Crystal & Symmetry & System & Method & Remark & Result \\
\hline
ordered NaSi$_{0.75}$Ge$_{0.25}$ & Pmm2 & -0.5% isotropic strain within the (010) plane & LDA & - & DOS within ~0.2 eV of E$_F$ 0.263 states/eV per atom \\
MnTaSe3 & P21/m & - & rVV10 & - & DOS within ~0.2 eV of E$_F$ 0.550 states/eV per atom; maximum site-projected spin moment 3.192 μ_B \\
TaRuCo$_2$ & P4/mmm & - & r2SCAN & - & DOS within ~0.2 eV of E$_F$ 0.897 states/eV per atom; avg. Fermi velocity v$_F$ 3.449 10⁵ m/s \\
NaCl-type indium(III) antimonide & - & P = 1 GPa & r2SCAN & - & DOS within ~0.2 eV of E$_F$ 0.594 states/eV per atom; avg. Fermi velocity v$_F$ 9.923 10⁵ m/s \\
TaNiGa & P-62m & - & r2SCAN & - & DOS within ~0.2 eV of E$_F$ 0.420 states/eV per atom; ΔE (vs. F-43m phase) 36.87 meV per atom \\
AgCo$_4$ & I4/m & -1.5% isotropic strain within the (001) plane & PBEsol & - & DOS within ~0.2 eV of E$_F$ 0.961 states/eV per atom; spin polarization around the Fermi energy -67.67 %; maximum site-projected spin moment 1.640 μ_B; magnetocrystalline anisotropy energy (positive for an easy axis) 0.045 meV per atom; volumetric magnetocrystalline anisotropy K$_{mc}$ (positive for easy axis, negative for easy plane) 0.626 MJ/m³; μ$_{orb}$ of the most magnetic element 0.080 μ_B \\
Ca$_2$RhZnO$_6$ & C2/m & - & WC & - & DOS within ~0.2 eV of E$_F$ 0.395 states/eV per atom; spin polarization around the Fermi energy -10.78 %; maximum site-projected spin moment 1.127 μ_B \\
Pd$_2$BiTe & P-6m2 & +2.4% uniaxial deformation along [1-100] & HSE06 & - & DOS within ~0.2 eV of E$_F$ 0.383 states/eV per atom; avg. Fermi velocity v$_F$ 6.501 10⁵ m/s; E$_{strained}$ − E$_{unstrained}$ 1.705 meV per atom; σ$_{uniaxial}$ (tensile > 0) 1.230 GPa \\
MAX-phase Zr$_2$InN & - & +0.5% uniaxial deformation along [0001] & MGGAC & - & DOS within ~0.2 eV of E$_F$ 0.400 states/eV per atom \\
NbNi$_2$ & Immm & +2.4% shear, axes [001] and [100] & r2SCAN+rVV10 & - & DOS within ~0.2 eV of E$_F$ 0.698 states/eV per atom; avg. Fermi velocity v$_F$ 4.029 10⁵ m/s; E$_{strained}$ − E$_{unstrained}$ 1.177 meV per atom; σ$_{shear}$ 1.177 GPa \\
Pb2CdTe3 & I4/mmm & on the lattice of Hg2CdTe3 & PBEsol & - & DOS within ~0.2 eV of E$_F$ 0.191 states/eV per atom \\
CrNi$_3$ & P6$_3$/mmc & - & v2-sregTM & not the ground state & DOS within ~0.2 eV of E$_F$ 1.157 states/eV per atom; spin polarization around the Fermi energy 75.72 %; maximum site-projected spin moment 1.965 μ_B \\